DFT results

| Crystal | Symmetry | Case | Functional | Result |
|---|---|---|---|---|
| Sc-Zn-In compound ScZnIn | P31m, #157 | Mg_Zn (next to 3 In and 6 Sc), site fraction 1/9 | optPBE-vdW | density of states within about 0.4 eV of the Fermi level 0.664 states/eV per atom |
| ZrCrB | P4/nmm | neutral Cr vacancy, 24-atom cell | LAK | density of states within about 0.4 eV of the Fermi level 0.741 states/eV per atom |
| Ti-Ta-Pt-Al compound TiTaPt2Al4 | Pmm2, #25 | C_i (q = 0), 32 atoms/cell | r²SCAN | density of states within about 0.4 eV of the Fermi level 0.525 states/eV per atom |
| rock-salt ZrC | Fm-3m, #225 | Ce_Zr, site fraction 1/16 | GGA-PBEsol | density of states within about 0.4 eV of the Fermi level 0.197 states/eV per atom |
| Sr-Ca-Zn compound Sr2CaZn9 | C2/m, #12 | - | TASK | density of states within about 0.4 eV of the Fermi level 0.389 states/eV per atom |
| Pt-Cu-Al compound Pt2CuAl | Pmmm, #47 | Li_Cu, site fraction 1/8 | HSE | density of states within about 0.4 eV of the Fermi level 0.193 states/eV per atom |
| Sc6N5 (scandium nitride) | C2/m, #12 | v_N (q = 0) (site 3 of 3), 33 atoms/cell | HISS | density of states within about 0.4 eV of the Fermi level 0.234 states/eV per atom |
| Y2Pd3Pt3Si | P1 | - | r²SCAN | density of states within about 0.4 eV of the Fermi level 0.296 states/eV per atom |
| MgCu4P2 (magnesium copper phosphide) | P42/mnm, #136 | - | r²SCAN | density of states within about 0.4 eV of the Fermi level 0.142 states/eV per atom |
| Ca3MgIn12 | P4/mmm | neutral Ca interstitial, 32-atom cell | r²SCAN | density of states within about 0.4 eV of the Fermi level 0.428 states/eV per atom |
| beta-Ti3Au | - | Mo_Ti, site fraction 1/24 | MVS | density of states within about 0.4 eV of the Fermi level 0.962 states/eV per atom |
| TaNb2W3C3 (tantalum niobium tungsten carbide) | P3m1, #156 | Nb_Ta (q = 0), 36 atoms/cell | r²SCAN | density of states within about 0.4 eV of the Fermi level 0.350 states/eV per atom |
| Ag-Cu-Al compound Ag2Cu2Al | P3m1, #156 | - | rev-vdW-DF2 | density of states within about 0.4 eV of the Fermi level 0.291 states/eV per atom |
| Ni6AlTe2 (nickel aluminum telluride) | Cm, #8 | Ni_Te (q = 0) (5-fold site), 36 atoms/cell | DFT-LDA | density of states within about 0.4 eV of the Fermi level 1.089 states/eV per atom; net spin moment of the cell 0.000 μB; largest spin moment on one atom 0.000 μB |
| Au-Zn-Sn compound Au6Zn8Sn | R-3, #148 | Co_Zn (6-fold site), site fraction 1/16 | BEEF-vdW | density of states within about 0.4 eV of the Fermi level 0.390 states/eV per atom; spin polarisation near the Fermi level -26.88 %; net spin moment of the cell 1.609 μB; largest spin moment on one atom 1.660 μB |
| RhSb3Se8 | R-3m, #166 | - | r2SCAN+D3(BJ) | density of states within about 0.4 eV of the Fermi level 0.379 states/eV per atom |